Simulation summary

LaNiSi2 (Cmcm) by MACE-MPA-0 (machine-learned potential) → formation energy -0.83 eV atom⁻¹
2H-molybdenum disulfide (P6₃/mmc, #194), Sc-on-Mo substitution, (0001)-oriented, in-plane biaxial strain of +0.75%, 1 of 8 sites doped by r2SCAN+rVV10 (remark: doubtful: the moment doesn't fit the electron count, so bands are partly filled on this k-mesh) → total magnetization of the cell 2.062 μB, maximum site-projected spin moment 0.345 μB
platinum nickel germanide (PtNiGe₂) (Pmn2₁, #31), (010) surface, 16.7 Å thick film by PW91 (remark: doubtful: it includes the strain energy of another functional's geometry) → γ_surf 1.47 J/m²
magnesium mercury sulfide (MgHgS₂) (R3m, #160), neutral Hg vacancy, supercell of 28 atoms by DFT (PBEsol) → mean outward displacement of first-shell atoms from the defect site -0.158 Å, maximum change in position of a host atom 0.227 Å
AlWCN (P3m1, #156), neutral W vacancy, 36-site supercell, all Δμ = 0 relative to the elemental phases by DFT (PBE) → formation enthalpy 2.25 eV
GST (Ge₂Sb₂Te₅) (Cm, #8), (010) surface, 12.0 Å thick film by DFT (r2SCAN) → γ_surf 0.13 J/m²
SnSeTe, sheet by DFT (PBE) (remark: doubtful) → vacuum work function 5.01 eV
lithium niobium bismuth oxide (Li₂NbBiO₆) (R3̄, #148), (112̄0) surface, 5.2 Å thick film by HSE03 → CBM depth below vacuum 5.28 eV
indium aluminum nitride (In₄AlN₅) (C2/m, #12), (110) surface, 12.1 Å thick film by DFT (PBEsol) → γ_surf 1.87 J/m²
cubic vanadium carbide, Ti-on-vanadium substitution, on 1 of 16 sublattice sites by DFT (LDA) (remark: doubtful: it includes the strain energy of another functional's geometry) → substitution energy E_sub -0.80 eV
LaAsO3 (P21/m), (001) surface, 18.2 Å film by PET-OMat-S (machine-learned potential) → γ_surf 0.43 J/m²
SnSiO4 (C2221), neutral Si vacancy, 24-atom cell by DFT (PBE) → total magnetization of the cell 4 μB, maximum site-projected spin moment 0.920 μB